Relaxed structures from a DFT study of an O vacancy holding one H in amorphous Ga-Sn oxide (Ga:Sn = 1:1)

They can include metastable forms and reference structures, such as a clean host or a free molecule. Learned potentials proposed many of the starting structures, and made any amorphous part.

A periodic cell (Ga28HO97Sn28, net moment 1 μB), relaxed in HSE06:
154
Lattice="12.3855 0 0 0 12.3855 0 0 0 12.3855" pbc="T T T"
O 9.114 8.932 0.15
O 9.623 12.019 0.093
O 1.309 1.914 0.277
O 5.896 1.216 0.367
O 8.787 2.203 0.394
O 12.039 4.288 0.449
Sn 12.266 0.509 0.492
O 3.802 3.421 0.542
O 6.847 11.1 0.503
O 11.263 6.74 0.585
O 7.53 6.568 0.777
Ga 8.636 10.653 0.795
O 1.494 11.371 0.845
Sn 10.465 3.173 1.082
Ga 5.11 12.058 1.071
Ga 0.479 5.766 1.19
O 2.961 8.977 1.168
Ga 4.154 7.658 1.396
Sn 7.148 2.247 1.469
Ga 10.195 8.019 1.487
Sn 2.515 2.418 1.843
O 3.653 5.917 1.78
O 3.747 0.802 1.853
O 11.627 11.597 1.888
O 11.207 1.653 2.136
O 1.521 4.168 2.114
O 11.835 8.827 2.099
Ga 0.547 10.292 2.056
Ga 7.23 7.282 2.403
O 5.602 8.198 2.53
O 4.651 10.971 2.484
O 8.604 8.479 2.637
O 9.091 10.927 2.572
O 8.376 1.189 2.84
O 9.385 3.796 2.773
O 0.948 6.502 2.799
Sn 10.194 0.132 3.037
O 1.545 0.959 3.033
O 6.466 3.017 3.144
O 10.507 6.761 3.125
O 3.55 3.361 3.389
Sn 2.567 5.314 3.383
Sn 3.091 11.959 3.42
Ga 12.066 7.635 3.523
O 1.736 10.316 3.48
Ga 5.333 9.702 3.619
O 7.639 6.128 3.776
Sn 9.526 5.348 4.043
Sn 8.747 9.715 4.236
Sn 8.181 2.568 4.296
O 3.316 7.097 4.252
O 10.724 9.467 4.467
O 6.793 10.433 4.48
O 4.484 0.553 4.561
Ga 0.672 0.871 4.651
Sn 4.901 2.622 4.65
O 11.448 12.321 4.67
O 4.003 9.972 4.834
Sn 2.352 8.947 5.01
O 8.897 11.757 4.988
O 0.505 8.081 5.057
O 9.862 1.901 5.175
O 8.221 4.276 5.304
O 5.269 4.568 5.309
O 10.905 4.804 5.315
O 6.744 1.645 5.355
O 0.561 2.539 5.356
O 2.34 4.966 5.416
Ga 6.816 5.589 5.412
O 2.06 12.238 5.357
O 8.448 8.356 5.655
O 5.824 7.208 5.84
Sn 7.087 12.041 5.864
Sn 3.949 6.255 6.038
O 3.456 2.32 6.085
Sn 11.67 9.617 6.135
Ga 10.133 0.192 6.226
Sn 11.133 3.064 6.263
Ga 1.906 3.442 6.396
Sn 3.594 0.319 6.541
O 1.195 9.939 6.54
O 2.725 7.794 6.693
O 5.478 12.162 6.974
Sn 7.189 8.125 7.143
O 10.326 10.823 7.052
O 7.577 6.004 7.237
O 8.403 0.471 7.316
O 11.391 1.178 7.265
O 7.258 10.375 7.336
O 11.627 8.109 7.444
O 0.153 3.772 7.466
Ga 1.089 7.684 7.512
O 3.531 10.75 7.531
O 9.488 3.253 7.655
Ga 8.895 4.956 7.977
H 4.882 5.49 7.967
Ga 5.354 10.51 7.992
O 2.793 3.632 8.14
Ga 8.077 2.065 8.226
O 6.497 2.967 8.223
O 10.412 5.924 8.223
O 1.123 6.023 8.349
O 3.002 0.752 8.431
O 5.538 8.628 8.376
Ga 1.971 10.451 8.419
O 8.675 8.565 8.525
Sn 9.033 10.641 8.619
Ga 11.971 5.021 8.654
O 0.274 11.184 8.688
O 1.407 8.748 8.985
Sn 11.961 0.592 9.133
Sn 6.033 4.724 9.074
Sn 10.473 7.769 9.128
Ga 2.465 5.049 9.18
Ga 2.614 2.301 9.443
O 10.094 12.344 9.365
O 8.03 4.601 9.637
O 5.418 11.369 9.624
O 0.778 2.006 9.774
O 10.584 9.661 9.786
O 3.24 6.487 9.942
Ga 3.864 12.264 10.03
O 8.346 1.809 10.128
O 6.511 6.582 10.078
O 2.402 11.193 10.219
O 11.603 4.395 10.312
O 12.009 7.028 10.274
Sn 4.926 7.775 10.252
O 8.005 11.198 10.26
Ga 12.179 10.353 10.388
O 3.922 1.621 10.627
O 4.764 4.24 10.593
O 9.449 6.862 10.647
O 2.077 4.033 10.735
Sn 1.542 7.663 10.687
O 3.337 8.808 10.783
Ga 9.108 0.26 10.9
Ga 6.346 10.777 11.129
O 12.12 12.054 11.062
Sn 8.305 3.475 11.229
O 6.388 8.921 11.159
Ga 0.355 3.165 11.344
Ga 10.866 5.771 11.443
Sn 7.818 7.544 11.525
O 0.791 9.327 11.557
Ga 4.988 2.666 11.728
O 11.23 2.029 11.859
O 4.403 11.329 11.919
Sn 3.5 5.226 12.116
O 4.694 6.87 12.13
Sn 2.671 10.256 12.051
O 9.567 4.585 12.211
O 1.72 6.306 12.203
O 6.628 3.559 12.298

A periodic cell (Ga28HO97Sn28, charge -1), relaxed in r2SCAN:
154
Lattice="12.3855 0 0 0 12.3855 0 0 0 12.3855" pbc="T T T"
O 9.135 8.925 0.14
O 9.666 11.986 0.126
O 1.295 1.85 0.338
O 5.938 1.174 0.375
O 8.815 2.156 0.445
Sn 12.242 0.462 0.528
O 12.03 4.294 0.478
O 11.274 6.758 0.542
O 6.855 11.072 0.534
O 3.865 3.396 0.617
O 7.559 6.54 0.775
Ga 8.639 10.632 0.808
O 1.471 11.322 0.832
Sn 10.484 3.158 1.145
Ga 5.112 12.036 1.086
Ga 0.484 5.792 1.174
O 2.956 8.95 1.179
Ga 4.109 7.584 1.37
Sn 7.155 2.231 1.512
Ga 10.191 7.991 1.477
O 3.603 5.869 1.772
O 3.784 0.788 1.893
Sn 2.525 2.396 1.86
O 11.623 11.568 1.961
O 1.487 4.13 2.126
O 11.828 8.797 2.104
Ga 0.545 10.254 2.05
O 11.203 1.631 2.223
Ga 7.206 7.248 2.392
O 5.575 8.153 2.517
O 4.666 10.943 2.487
O 8.581 8.451 2.626
O 9.073 10.906 2.587
O 9.355 3.785 2.813
O 0.935 6.511 2.798
O 8.343 1.156 2.889
Sn 10.181 0.101 3.12
O 1.561 0.913 3.068
O 10.5 6.734 3.1
O 6.463 3.032 3.184
O 3.542 3.343 3.414
Sn 2.542 5.288 3.382
O 1.708 10.319 3.49
Sn 3.14 11.945 3.482
Ga 12.044 7.622 3.555
Ga 5.327 9.659 3.604
O 7.604 6.12 3.795
Sn 9.503 5.362 4.077
O 3.306 7.117 4.245
Sn 8.718 9.682 4.234
Sn 8.193 2.57 4.33
O 10.704 9.431 4.431
O 6.774 10.401 4.491
O 4.542 0.56 4.613
Ga 0.681 0.835 4.685
Sn 4.909 2.645 4.676
O 3.997 10.045 4.805
O 11.474 12.232 4.763
Sn 2.342 8.986 4.964
O 8.895 11.76 4.993
O 0.496 8.067 5.092
O 9.894 1.877 5.174
O 5.247 4.592 5.348
O 10.913 4.808 5.319
O 6.765 1.673 5.427
O 0.55 2.51 5.377
O 8.216 4.279 5.352
O 2.254 4.959 5.374
O 2.095 12.243 5.401
Ga 6.801 5.59 5.455
O 8.45 8.327 5.671
O 5.797 7.202 5.878
Sn 7.058 12.039 5.865
O 3.457 2.363 6.107
Sn 3.887 6.309 6.052
Sn 11.631 9.729 6.098
Ga 10.109 0.21 6.282
Sn 11.146 3.074 6.303
Ga 1.881 3.446 6.422
O 1.155 10.002 6.514
Sn 3.599 0.384 6.617
O 2.736 7.975 6.665
O 5.488 12.19 7.036
O 10.269 10.839 7.07
O 7.633 6.012 7.246
Sn 7.176 8.117 7.169
O 8.399 0.44 7.347
O 11.381 1.188 7.307
O 7.228 10.356 7.343
Ga 1.018 7.798 7.364
O 11.544 8.189 7.391
O 0.171 3.804 7.486
O 3.519 10.802 7.562
O 9.477 3.223 7.653
Ga 8.959 4.953 7.978
Ga 5.34 10.511 8.027
H 5.085 5.45 8.1
O 2.723 3.716 8.18
O 10.491 5.892 8.21
O 1.182 6.148 8.197
Ga 8.09 2.031 8.261
O 6.496 2.887 8.286
Ga 2.965 5.512 8.296
O 5.516 8.617 8.405
Ga 1.946 10.461 8.411
O 2.995 0.886 8.483
O 8.638 8.553 8.575
Ga 12.137 5.08 8.734
Sn 9.012 10.634 8.661
O 0.248 11.193 8.68
O 1.354 8.766 8.935
Sn 10.471 7.748 9.092
Sn 11.97 0.609 9.182
Sn 6.118 4.644 9.176
O 10.088 12.33 9.399
Ga 2.616 2.528 9.603
O 5.389 11.394 9.646
O 8.116 4.561 9.66
O 0.776 2.018 9.822
O 10.576 9.634 9.806
O 3.28 6.388 9.895
Ga 3.812 12.322 9.981
O 6.567 6.556 10.116
O 8.352 1.774 10.166
O 12.033 6.936 10.182
O 2.394 11.189 10.214
O 11.608 4.356 10.325
Sn 4.933 7.717 10.274
O 7.981 11.178 10.313
Ga 12.188 10.32 10.378
O 4.809 4.144 10.624
O 9.476 6.835 10.64
Sn 1.557 7.588 10.579
O 3.897 1.61 10.717
O 3.324 8.768 10.739
Ga 9.11 0.232 10.944
O 2.08 3.916 10.908
O 12.12 12.016 11.084
O 6.364 8.904 11.196
Ga 6.285 10.765 11.165
Sn 8.35 3.437 11.278
Ga 0.38 3.148 11.405
Ga 10.872 5.727 11.438
Sn 7.841 7.539 11.52
O 0.792 9.255 11.518
Ga 5.016 2.618 11.79
O 11.226 2.012 11.908
Sn 3.416 5.119 12.004
Sn 2.66 10.207 12.029
O 4.412 11.269 11.952
O 4.651 6.784 12.113
O 1.7 6.313 12.174
O 6.663 3.551 12.347
O 9.57 4.584 12.273

A periodic cell (Ga28HO97Sn28, charge -1), relaxed in HSE06:
154
Lattice="12.3855 0 0 0 12.3855 0 0 0 12.3855" pbc="T T T"
O 9.637 11.982 0.113
O 9.121 8.917 0.161
O 1.3 1.845 0.346
O 5.929 1.179 0.417
Sn 12.254 0.468 0.516
O 8.821 2.17 0.455
O 12.037 4.279 0.498
O 6.85 11.068 0.518
O 3.86 3.396 0.614
O 11.268 6.748 0.559
O 7.542 6.558 0.791
Ga 8.629 10.632 0.813
O 1.461 11.305 0.811
Sn 10.491 3.156 1.143
Ga 5.1 12.029 1.085
Ga 0.491 5.783 1.158
O 2.978 8.952 1.161
Ga 4.117 7.58 1.367
Sn 7.17 2.229 1.514
Ga 10.19 7.996 1.493
O 3.594 5.871 1.764
O 3.751 0.768 1.877
Sn 2.531 2.391 1.861
O 11.624 11.578 1.935
Ga 0.541 10.264 2.05
O 1.508 4.117 2.128
O 11.829 8.801 2.112
O 11.203 1.629 2.205
Ga 7.211 7.264 2.414
O 5.573 8.157 2.528
O 4.667 10.963 2.507
O 8.579 8.472 2.642
O 9.069 10.926 2.589
O 9.373 3.786 2.803
O 0.938 6.482 2.784
O 8.372 1.171 2.889
Sn 10.191 0.108 3.093
O 1.568 0.925 3.08
O 10.488 6.745 3.12
O 6.478 3.012 3.179
O 3.562 3.337 3.403
Sn 2.554 5.275 3.374
Ga 12.061 7.593 3.528
O 1.718 10.328 3.478
Sn 3.13 11.953 3.48
Ga 5.322 9.669 3.61
O 7.621 6.13 3.807
Sn 9.502 5.344 4.065
O 3.294 7.096 4.249
Sn 8.707 9.71 4.239
Sn 8.186 2.556 4.337
O 10.681 9.481 4.443
O 6.767 10.419 4.495
O 4.507 0.576 4.606
Ga 0.677 0.844 4.685
Sn 4.905 2.643 4.678
O 11.452 12.279 4.732
O 3.981 10.02 4.8
Sn 2.323 8.992 4.965
O 8.879 11.765 5.005
O 0.479 8.088 5.058
O 9.877 1.898 5.203
O 8.207 4.27 5.325
O 5.253 4.579 5.343
O 10.888 4.801 5.323
O 6.75 1.654 5.404
O 0.541 2.504 5.401
O 2.264 4.939 5.356
O 2.087 12.246 5.404
Ga 6.802 5.582 5.455
O 8.421 8.365 5.669
O 5.794 7.181 5.899
Sn 7.067 12.039 5.886
Sn 3.882 6.302 6.044
O 3.462 2.36 6.112
Sn 11.612 9.695 6.103
Ga 10.107 0.216 6.273
Sn 11.136 3.079 6.31
Ga 1.88 3.444 6.417
O 1.128 9.988 6.511
Sn 3.592 0.384 6.608
O 2.712 7.962 6.641
O 5.472 12.168 7.007
O 10.282 10.844 7.07
O 7.652 6.021 7.235
Sn 7.179 8.112 7.167
O 8.397 0.46 7.343
O 11.367 1.194 7.316
Ga 1.023 7.801 7.382
O 11.55 8.174 7.397
O 7.237 10.369 7.357
O 0.156 3.82 7.478
O 3.515 10.805 7.565
O 9.474 3.244 7.661
Ga 8.954 4.967 7.999
Ga 5.339 10.51 8.026
H 5.13 5.439 8.1
O 2.706 3.717 8.18
O 10.487 5.899 8.245
O 1.179 6.154 8.223
Ga 8.103 2.042 8.268
O 6.509 2.889 8.325
Ga 2.96 5.511 8.289
O 5.536 8.617 8.406
Ga 1.951 10.462 8.418
O 3.006 0.884 8.475
O 8.659 8.554 8.548
Sn 9.018 10.623 8.647
Ga 12.134 5.08 8.734
O 0.264 11.201 8.696
O 1.373 8.767 8.936
Sn 10.475 7.753 9.104
Sn 11.965 0.605 9.176
Sn 6.116 4.635 9.206
O 10.094 12.313 9.388
Ga 2.61 2.523 9.6
O 5.386 11.388 9.645
O 8.107 4.562 9.677
O 0.767 2.009 9.818
O 10.584 9.636 9.794
O 3.289 6.398 9.876
Ga 3.816 12.325 9.969
O 6.562 6.552 10.134
O 8.388 1.777 10.168
O 12.03 6.969 10.198
O 2.41 11.185 10.216
O 11.639 4.386 10.343
Sn 4.934 7.708 10.274
O 7.979 11.17 10.283
Ga 12.189 10.326 10.382
O 4.813 4.15 10.642
Sn 1.565 7.589 10.574
O 3.914 1.613 10.7
O 9.469 6.858 10.652
O 3.331 8.758 10.738
Ga 9.107 0.208 10.923
O 2.091 3.9 10.916
O 12.105 12.021 11.082
O 6.369 8.892 11.186
Ga 6.287 10.753 11.156
Sn 8.361 3.426 11.28
Ga 0.384 3.149 11.409
Ga 10.868 5.745 11.438
Sn 7.832 7.534 11.536
O 0.809 9.257 11.5
Ga 5.013 2.612 11.8
O 11.239 2.015 11.915
Sn 3.415 5.112 12.007
Sn 2.667 10.202 12.022
O 4.413 11.258 11.952
O 4.636 6.774 12.105
O 1.703 6.303 12.154
O 6.676 3.521 12.333
O 9.586 4.571 12.254

A periodic cell (Ga28HO97Sn28, charge +1), relaxed in r2SCAN:
154
Lattice="12.3855 0 0 0 12.3855 0 0 0 12.3855" pbc="T T T"
O 1.561 6.504 0.028
O 9.888 12.027 0.095
O 5.765 1.17 0.152
Sn 3.152 5.149 0.249
O 9.166 8.997 0.164
O 1.212 1.886 0.301
O 8.608 2.197 0.281
Sn 12.128 0.453 0.524
O 3.893 3.293 0.523
O 6.97 11.244 0.538
O 11.925 4.211 0.633
O 11.102 6.715 0.608
O 7.574 6.592 0.848
Ga 8.764 10.738 0.801
Sn 10.275 3.13 1.039
O 1.52 11.305 0.951
Ga 5.166 12.023 1.107
Sn 6.942 2.23 1.332
Ga 0.249 5.809 1.259
O 2.988 8.905 1.274
Ga 4.231 7.634 1.414
Ga 10.158 8.04 1.549
O 1.798 4.331 1.72
Sn 2.519 2.343 1.786
O 3.794 0.781 1.872
O 3.79 5.938 2.043
O 11.664 11.601 2.044
O 11.115 1.66 2.126
O 11.871 8.743 2.145
Ga 0.528 10.252 2.147
Ga 7.244 7.315 2.453
O 4.652 10.93 2.511
O 5.625 8.215 2.576
O 9.166 10.93 2.588
O 8.275 1.171 2.733
O 9.256 3.801 2.733
O 8.612 8.518 2.666
O 1.512 0.97 2.997
O 0.752 6.288 2.973
Sn 10.161 0.185 3.14
O 6.319 2.982 3.065
O 10.456 6.765 3.149
O 3.354 3.323 3.444
Sn 2.481 5.3 3.449
Sn 3.043 11.92 3.371
O 1.771 10.211 3.531
Ga 11.974 7.648 3.681
Ga 5.355 9.712 3.686
O 7.614 6.148 3.81
Sn 9.482 5.329 4.039
Sn 8.133 2.55 4.184
O 3.262 7.097 4.306
Sn 8.787 9.744 4.266
O 4.431 0.52 4.548
O 6.818 10.502 4.474
Sn 4.849 2.564 4.607
O 10.786 9.318 4.55
Ga 0.679 0.895 4.652
O 11.501 12.286 4.716
O 4.086 9.883 4.983
O 8.947 11.778 4.969
O 9.878 1.891 5.056
Sn 2.407 8.888 5.069
O 5.25 4.595 5.241
O 0.575 7.989 5.166
O 6.732 1.632 5.304
O 0.595 2.592 5.317
O 8.171 4.215 5.273
O 10.909 4.829 5.275
O 2.035 12.176 5.269
Ga 6.856 5.607 5.438
O 2.392 4.949 5.526
O 8.347 8.391 5.634
O 5.769 7.164 5.934
Sn 7.089 12.059 5.887
Sn 4.019 6.166 5.966
Ga 10.207 0.184 6.212
O 3.511 2.319 6.158
Sn 11.136 3.098 6.233
Sn 11.781 9.586 6.215
Sn 3.512 0.269 6.524
Ga 1.898 3.4 6.482
O 1.337 9.878 6.594
O 2.832 7.563 6.87
O 10.403 10.812 7.032
O 5.451 12.226 7.001
O 7.761 6.107 7.099
O 11.456 1.224 7.2
Sn 7.184 8.172 7.206
O 8.527 0.407 7.319
O 0.175 3.887 7.429
O 7.282 10.46 7.363
O 11.698 8.042 7.504
O 9.505 3.266 7.581
Ga 1.134 7.522 7.631
O 3.574 10.848 7.674
O 2.131 0.752 8.01
Ga 8.938 4.988 7.969
Ga 5.416 10.604 8.072
Ga 8.184 2.015 8.203
O 6.444 2.493 8.161
O 2.736 3.604 8.223
O 10.497 5.864 8.317
Sn 5.823 4.365 8.451
H 3.451 7.086 8.466
O 8.697 8.649 8.509
O 5.591 8.726 8.457
Ga 2.002 10.422 8.485
Sn 9.115 10.759 8.632
O 0.271 11.067 8.694
Ga 12.108 4.993 8.799
O 1.306 6.022 8.82
Sn 12.205 0.597 8.998
O 1.479 8.688 9.012
Sn 10.421 7.771 9.125
Ga 2.507 2.066 9.215
O 3.808 6.528 9.196
O 10.299 0.021 9.366
O 7.797 4.508 9.376
Ga 2.891 4.891 9.506
O 5.544 11.425 9.745
O 0.757 2.147 9.845
O 10.559 9.673 9.815
O 8.517 1.878 10.07
O 4.621 4.122 10.147
O 6.669 6.712 10.216
O 2.48 11.119 10.256
O 8.202 11.321 10.337
O 3.838 1.52 10.392
O 11.619 4.4 10.437
O 11.874 7.062 10.358
Sn 5.019 7.739 10.378
Ga 12.107 10.409 10.433
Ga 3.99 12.091 10.436
O 9.381 6.837 10.616
Sn 1.356 7.63 10.741
Ga 9.426 0.486 10.944
O 3.247 8.575 10.875
O 12.319 12.109 11.046
Sn 8.138 3.567 11.081
O 2.067 4.291 11.06
Ga 6.603 10.824 11.148
Ga 10.739 5.783 11.433
O 6.324 9.014 11.404
Ga 4.871 2.733 11.452
Ga 0.295 3.16 11.463
Sn 7.835 7.607 11.597
O 0.705 9.344 11.589
O 11.101 1.98 11.835
O 6.456 3.582 12.13
O 9.445 4.572 12.134
O 4.499 6.647 12.139
Sn 2.604 10.117 12.134
O 4.338 11.219 12.059

A periodic cell (Ga28HO97Sn28, charge +1), relaxed in HSE06:
154
Lattice="12.3855 0 0 0 12.3855 0 0 0 12.3855" pbc="T T T"
O 1.556 6.501 0.007
O 9.799 12.046 0.095
O 5.779 1.177 0.213
O 9.136 8.994 0.183
O 1.233 1.892 0.309
O 8.619 2.236 0.315
Sn 3.138 5.15 0.258
Sn 12.137 0.489 0.514
O 3.896 3.308 0.529
O 6.941 11.214 0.522
O 11.09 6.733 0.607
O 11.932 4.234 0.652
Ga 8.729 10.732 0.817
O 7.564 6.602 0.871
O 1.512 11.29 0.911
Sn 10.294 3.146 1.045
Ga 5.156 12.02 1.106
Ga 0.239 5.84 1.243
O 3.019 8.909 1.243
Sn 6.96 2.25 1.35
Ga 4.246 7.631 1.408
Ga 10.148 8.052 1.557
O 1.808 4.323 1.724
Sn 2.534 2.348 1.788
O 3.764 0.768 1.854
O 3.772 5.948 2.039
O 11.657 11.617 1.997
O 11.113 1.665 2.124
Ga 0.526 10.27 2.124
O 11.858 8.764 2.152
Ga 7.251 7.319 2.48
O 4.648 10.951 2.527
O 5.628 8.217 2.582
O 9.167 10.937 2.592
O 9.274 3.803 2.741
O 8.613 8.528 2.684
O 8.304 1.184 2.751
O 1.521 0.992 3.006
O 0.751 6.287 2.957
Sn 10.168 0.187 3.114
O 6.34 2.975 3.077
O 10.451 6.761 3.155
O 3.371 3.331 3.433
Sn 2.472 5.3 3.432
Sn 3.041 11.942 3.368
O 1.776 10.239 3.508
Ga 11.972 7.643 3.661
Ga 5.357 9.726 3.683
O 7.63 6.156 3.835
Sn 9.484 5.319 4.041
Sn 8.147 2.54 4.205
O 3.23 7.109 4.288
Sn 8.778 9.761 4.273
O 4.419 0.549 4.532
O 6.817 10.526 4.471
Sn 4.852 2.578 4.604
O 10.758 9.322 4.568
Ga 0.687 0.903 4.654
O 11.491 12.324 4.692
O 4.079 9.852 4.969
O 8.951 11.778 4.972
O 9.88 1.912 5.101
O 0.568 8.018 5.13
Sn 2.386 8.913 5.055
O 5.241 4.606 5.239
O 6.73 1.622 5.288
O 8.167 4.209 5.265
O 10.891 4.818 5.284
O 2.051 12.188 5.264
O 0.593 2.578 5.365
O 2.406 4.949 5.498
Ga 6.859 5.594 5.454
O 8.295 8.419 5.623
Sn 4.008 6.187 5.912
Sn 7.109 12.065 5.893
O 5.761 7.132 5.964
O 3.525 2.332 6.148
Ga 10.213 0.198 6.207
Sn 11.765 9.56 6.214
Sn 11.136 3.109 6.263
Sn 3.541 0.273 6.506
Ga 1.911 3.411 6.477
O 1.31 9.873 6.585
O 2.825 7.543 6.854
O 10.422 10.818 7.03
O 5.457 12.194 6.97
O 7.789 6.114 7.094
O 11.443 1.234 7.242
Sn 7.19 8.151 7.208
O 8.533 0.419 7.301
O 0.175 3.934 7.426
O 7.303 10.471 7.372
O 11.711 8.024 7.5
O 9.509 3.276 7.605
O 3.584 10.803 7.63
Ga 1.156 7.554 7.653
O 2.269 0.702 8.03
Ga 8.937 4.993 7.997
Ga 5.414 10.588 8.06
Ga 8.197 2.008 8.214
O 6.458 2.46 8.172
O 2.707 3.595 8.232
Sn 5.83 4.321 8.437
O 10.496 5.868 8.351
H 3.483 7.052 8.44
O 8.726 8.635 8.47
O 5.632 8.715 8.456
Ga 2.01 10.47 8.47
Sn 9.104 10.721 8.595
O 0.286 11.126 8.709
Ga 12.128 5.022 8.812
O 1.327 6.062 8.868
O 1.463 8.735 9.017
Sn 12.111 0.606 9.061
Sn 10.428 7.772 9.129
Ga 2.511 2.043 9.213
O 3.844 6.503 9.168
O 7.803 4.478 9.392
O 10.231 12.375 9.359
Ga 2.924 4.874 9.512
O 5.518 11.402 9.737
O 0.758 2.112 9.842
O 10.579 9.673 9.781
O 8.496 1.85 10.093
O 4.632 4.094 10.136
O 6.678 6.701 10.242
O 2.484 11.112 10.261
O 8.156 11.25 10.299
O 3.832 1.521 10.424
O 11.872 7.079 10.361
Sn 5.021 7.702 10.379
Ga 12.131 10.395 10.415
Ga 3.983 12.098 10.433
O 11.66 4.426 10.451
O 9.383 6.872 10.63
Sn 1.36 7.625 10.719
Ga 9.291 0.37 10.913
O 3.251 8.544 10.853
Sn 8.149 3.546 11.093
O 2.087 4.291 11.065
Ga 6.557 10.78 11.143
O 12.242 12.099 11.057
Ga 10.736 5.797 11.43
O 6.302 8.978 11.409
Ga 4.87 2.74 11.466
Ga 0.313 3.177 11.475
Sn 7.827 7.594 11.618
O 0.722 9.334 11.572
O 11.149 2.019 11.866
O 6.468 3.56 12.127
O 9.463 4.565 12.11
O 4.486 6.628 12.137
Sn 2.613 10.104 12.114
O 4.34 11.217 12.051

A periodic cell (Ga28HO97Sn28, charge +1), relaxed in r2SCAN:
154
Lattice="12.3855 0 0 0 12.3855 0 0 0 12.3855" pbc="T T T"
O 1.615 6.527 0.055
O 9.594 12.07 0.094
O 5.849 1.168 0.186
O 9.105 8.935 0.161
O 1.334 1.909 0.307
O 8.692 2.222 0.322
Sn 3.173 5.189 0.278
Sn 12.245 0.513 0.544
O 3.963 3.348 0.526
O 6.847 11.068 0.54
O 12.012 4.286 0.63
O 11.145 6.748 0.594
O 7.489 6.523 0.786
Ga 8.664 10.67 0.804
O 1.511 11.389 0.986
Sn 10.389 3.156 1.074
Ga 5.185 12.057 1.123
Sn 7 2.261 1.343
Ga 0.307 5.883 1.292
O 2.956 8.966 1.292
Ga 4.206 7.701 1.431
Ga 10.161 8.034 1.534
Sn 2.588 2.393 1.83
O 1.869 4.356 1.81
O 11.572 11.566 1.91
O 3.88 0.843 1.967
O 3.804 6.008 2.09
O 11.842 8.759 2.148
Ga 0.489 10.27 2.132
O 11.168 1.651 2.164
Ga 7.219 7.258 2.412
O 4.644 10.916 2.473
O 5.638 8.226 2.557
O 9.098 10.88 2.588
O 8.299 1.174 2.749
O 8.602 8.44 2.665
O 9.312 3.791 2.753
O 1.533 0.973 2.968
O 0.82 6.357 3.003
Sn 10.136 0.139 3.075
O 6.372 2.999 3.075
O 10.495 6.746 3.142
Sn 3.045 11.876 3.373
O 3.479 3.361 3.468
O 1.711 10.226 3.52
Sn 2.564 5.383 3.556
Ga 11.989 7.673 3.683
Ga 5.333 9.701 3.663
O 7.593 6.06 3.753
Sn 9.534 5.323 4.048
Sn 8.154 2.562 4.208
Sn 8.762 9.68 4.27
O 3.316 7.089 4.505
O 10.747 9.327 4.541
O 6.798 10.403 4.524
O 4.503 0.385 4.57
Ga 0.662 0.866 4.607
Sn 4.864 2.406 4.566
O 11.461 12.274 4.675
O 4.019 9.976 4.896
O 8.909 11.731 4.976
O 9.859 1.875 5.094
Sn 2.379 8.929 5.125
O 0.541 8.057 5.176
O 2.048 12.193 5.228
O 6.741 1.582 5.272
O 0.599 2.548 5.303
O 8.257 4.252 5.309
O 10.952 4.795 5.294
Ga 6.859 5.587 5.413
O 5.543 4.171 5.587
O 2.484 4.921 5.587
O 8.388 8.264 5.639
O 5.8 7.113 5.859
Sn 7.061 12.017 5.88
O 3.499 2.232 6.113
Ga 10.135 0.178 6.218
Sn 11.155 3.036 6.229
Sn 11.744 9.627 6.202
H 5.891 3.697 6.432
Sn 3.942 6.289 6.41
Sn 3.532 0.192 6.51
Ga 1.926 3.363 6.473
O 1.253 10.039 6.577
O 2.747 7.846 6.896
O 10.315 10.799 7.041
O 5.469 12.212 7.066
O 11.399 1.157 7.241
Sn 7.162 8.155 7.174
O 8.397 0.49 7.278
O 7.546 5.963 7.292
O 7.264 10.382 7.363
O 0.171 3.709 7.468
O 11.674 8.097 7.501
O 9.531 3.23 7.622
O 3.56 10.719 7.595
Ga 1.117 7.597 7.71
O 6.533 3.159 7.798
Ga 8.977 4.941 7.952
O 2.306 0.592 8.069
Ga 8.053 2.115 8.113
Ga 5.365 10.525 8.067
O 2.73 3.532 8.238
O 10.499 5.869 8.252
O 5.546 8.63 8.414
O 1.248 5.927 8.477
O 8.683 8.541 8.524
Ga 1.95 10.559 8.468
Sn 9.08 10.624 8.649
Ga 12.098 4.956 8.71
O 0.19 11.136 8.735
Sn 6.043 4.898 8.794
Sn 11.989 0.6 9.136
Sn 10.486 7.741 9.134
O 1.361 8.821 9.08
Ga 2.499 1.99 9.2
O 10.092 12.372 9.375
O 7.984 4.56 9.516
Ga 2.811 4.866 9.48
O 5.443 11.319 9.744
O 3.205 6.612 9.824
O 10.552 9.632 9.846
O 0.764 2.044 9.869
O 8.232 1.812 10.026
O 4.66 4.201 10.123
O 6.467 6.55 10.065
O 11.999 7.025 10.326
O 8.045 11.158 10.295
O 2.385 11.254 10.285
O 3.909 1.572 10.377
O 11.648 4.379 10.382
Sn 4.856 7.693 10.354
Ga 12.153 10.335 10.44
Ga 3.953 12.135 10.422
O 9.415 6.806 10.613
Sn 1.542 7.647 10.731
Ga 9.073 0.311 10.887
O 3.334 8.837 10.892
Sn 8.267 3.497 11.138
O 2.067 4.233 11.084
O 12.129 12.051 11.108
Ga 6.452 10.688 11.162
O 6.34 8.844 11.265
Ga 4.913 2.792 11.435
Ga 10.85 5.766 11.432
Ga 0.392 3.202 11.456
Sn 7.836 7.518 11.549
O 0.746 9.324 11.647
O 11.231 2.048 11.897
O 6.525 3.582 12.099
O 4.317 11.31 12.066
O 9.535 4.581 12.165
O 4.527 6.719 12.205
Sn 2.587 10.21 12.165
